First-principles data

Ag4Al3 (P1), neutral Ag vacancy (VAg) (site 4 of 4), 28-atom cell by PBEsol → density of states within about 0.4 eV of the Fermi level 0.313 states/eV per atom
rhombohedral LaNiO3, Pd-on-Ni substitution (PdNi), 1 in 8 by r²SCAN+rVV10 → density of states within about 0.4 eV of the Fermi level 0.276 states/eV per atom
Co2FeAl (Fm-3m), vanadium-on-Co substitution, 1 in 16 by PBEsol (remark: doubtful) → density of states within about 0.4 eV of the Fermi level 0.474 states/eV per atom, spin polarisation near the Fermi level -2.17 %, net spin moment of the cell 35.73 μB, largest spin moment on one atom 2.744 μB
HfNbWC3 (P3m1), Sc substituting for Hf, 1 in 4 by r2SCAN → density of states within about 0.4 eV of the Fermi level 0.261 states/eV per atom
Ti3Bi (Pm-3n) by r2SCAN → density of states within about 0.4 eV of the Fermi level 1.424 states/eV per atom
Ag7Cu (P4/mmm), neutral Cu vacancy (VCu), 32-atom cell by PBEsol → density of states within about 0.4 eV of the Fermi level 0.285 states/eV per atom
MnTi2O4 (I4_1/amd), neutral H in an interstitial position (H_i), 28-atom cell by PBEsol → density of states within about 0.4 eV of the Fermi level 0.426 states/eV per atom, spin polarisation near the Fermi level -33.29 %, net spin moment of the cell 14.53 μB, largest spin moment on one atom 3.813 μB
TiSnSe2Te2 (P2/m), neutral Sn interstitial, 24-atom cell by r²SCAN+D3(BJ) → density of states within about 0.4 eV of the Fermi level 0.356 states/eV per atom
Ca2MnNi3As4 (C222), Zr-on-Ca substitution (ZrCa), 1 in 6 by r2SCAN → density of states within about 0.4 eV of the Fermi level 0.378 states/eV per atom, spin polarisation near the Fermi level 3.75 %, net spin moment of the cell 11.7 μB, largest spin moment on one atom 3.891 μB
Ti3CrCN3 (R3m), neutral N vacancy (VN) (site 2 of 3), 32-atom cell by PBEsol → density of states within about 0.4 eV of the Fermi level 0.420 states/eV per atom, spin polarisation near the Fermi level 5.83 %, net spin moment of the cell 7.468 μB, largest spin moment on one atom 2.058 μB
MgCo6SbAs3 (P-6m2) by PBEsol → density of states within about 0.4 eV of the Fermi level 0.721 states/eV per atom, spin polarisation near the Fermi level -5.11 %, largest spin moment on one atom 0.228 μB
Y5Au2Sb (I4/mcm), neutral Sb vacancy, 32-atom cell by r²SCAN+D3(BJ) → density of states within about 0.4 eV of the Fermi level 0.791 states/eV per atom
CuSn2 (Fm-3m) by HSE06 (remark: doubtful) → density of states within about 0.4 eV of the Fermi level 0.419 states/eV per atom
BaSrScTiO6 (F-43m) by r2SCAN → density of states within about 0.4 eV of the Fermi level 0.604 states/eV per atom, shear modulus (Hill average) 88.21 GPa, Young's modulus (Hill average) 222.5 GPa, Poisson's ratio (Hill average) 0.261, longitudinal speed of sound in a polycrystal 7.250 km/s, transverse speed of sound in a polycrystal 4.123 km/s
MnAl (Pm-3m), Ge-on-Al substitution (GeAl), 1 in 16 by r2SCAN → density of states within about 0.4 eV of the Fermi level 0.528 states/eV per atom, spin polarisation near the Fermi level -41.56 %, net spin moment of the cell 51.98 μB, largest spin moment on one atom 3.373 μB
WMo2SnS8 (P3m1), neutral S vacancy (VS) (site 3 of 8), 36-atom cell by GFN1-xTB (tight binding) (remark: doubtful: the cells may differ in a second way, such as a distortion that only some of them made, so their differences needn't come from the stated change) → density of states within about 0.4 eV of the Fermi level 0.025 states/eV per atom
CrP (C2/c) by PBEsol → density of states within about 0.4 eV of the Fermi level 0.829 states/eV per atom
Y4Cu2ZnGa (R-3m), Ge-on-Ga substitution (GeGa), 1 in 4 by r2SCAN → density of states within about 0.4 eV of the Fermi level 0.686 states/eV per atom
NbPd5Ag2 (I4/mmm), In-on-Pd substitution (InPd) (next to 4 Ag, 2 Nb and 6 Pd), 1 in 20 by HSE06 → density of states within about 0.4 eV of the Fermi level 0.352 states/eV per atom
RbFe2Te3 (Cmcm) by PBEsol → density of states within about 0.4 eV of the Fermi level 0.801 states/eV per atom, largest spin moment on one atom 2.226 μB
ScFe4Ga (F-43m) by HISS → density of states within about 0.4 eV of the Fermi level 0.273 states/eV per atom, spin polarisation near the Fermi level -13.07 %, largest spin moment on one atom 3.035 μB
Mo2V2S5Te3 (Cm) by BEEF-vdW → density of states within about 0.4 eV of the Fermi level 0.541 states/eV per atom
LaPt6Ge3Si (P-6m2) by BEEF-vdW → density of states within about 0.4 eV of the Fermi level 0.439 states/eV per atom
Sr2Rh4AgSn3 (P-4m2), neutral antisite Ag on the Rh sublattice (AgRh) (site 2 of 3), 30-atom cell by SOGGA11 → density of states within about 0.4 eV of the Fermi level 0.527 states/eV per atom